Simulation summary

Formula & Symmetry & Method & DOS within ~0.2 eV of E$_F$ [states/eV per atom] \\
\hline
In$_2$LaPdSi & Imm2 & HSEsol & 0.191 \\